Formula & Symmetry & Case & Method & Remark & bb component of the lattice thermal conductivity tensor at 300 K (BTE with MLIP force constants) [W/(m K)] & Lattice thermal conductivity along the c axis at 300 K (BTE, MLIP) [W/(m K)] & Direction-averaged κ_L for 20 nm grains at 300 K from the phonon BTE with an MLIP [W/(m K)] \\
\hline
orthorhombic Cu2NiTeO6 & I212121 & temperature: 300, grain: 20 & Boltzmann equation in PET-OMat, on a structure that the potential relaxed and DFT didn't & without scattering by spins & 1.29 & 1.38 & 0.951 \\